DFT results

tetragonal SrCu2Si2 (I4/mmm), (101)-oriented surface by r²SCAN -> surface energy 1.14 J/m2
rhombohedral Cs4MgBr6 (R-3c), neutral Mg vacancy, Mg-rich regime by r²SCAN+rVV10 -> formation energy 7.33 eV
tetragonal Mg14CdZnO16 (P4/mmm) by r²SCANh -> calculated band gap 4.55 eV
monoclinic Mg2ZrO4 (C2/m), interstitial Li by the study of a defect (r²SCAN, against HSE06's band edges, with one trapped carrier's self-interaction removed) -> defect's formation energy in mid-gap, under the growth that favours it -1.35 eV, interstitial's formation energy in mid-gap, from its element -1.90 eV